Pb$_{3}$Si$_{5}$ (Cm, monoclinic) by DFT (r2SCAN) → cell volume per atom 26.9 Å^3/atom
CaAu$_{4}$ZnIn (I-4m2, tetragonal) by DFT (r2SCAN) → cell volume per atom 19.4 Å^3/atom
Zr$_{4}$N$_{2}$TeSe (P-6m2, hexagonal) by AM05 → cell volume per atom 16.3 Å^3/atom
ZrNbAl$_{4}$ (F-43m, cubic) by PET-MAD-S 1.6 (machine-learned potential) → cell volume per atom 16.5 Å^3/atom
Ti$_{2}$VMo$_{2}$ (R-3m, rhombohedral) by SCAN+rVV10 → cell volume per atom 15.2 Å^3/atom
SrSiSn$_{3}$ (Fmm2, orthorhombic) by DFT (PBEsol) → cell volume per atom 27.5 Å^3/atom
In$_{4}$Ga$_{2}$P$_{3}$As$_{3}$ (P3m1, trigonal) by AM05 → cell volume per atom 25.1 Å^3/atom
NaScS2 (R-3m) by mBEEF → cell volume per atom 20.1 Å^3/atom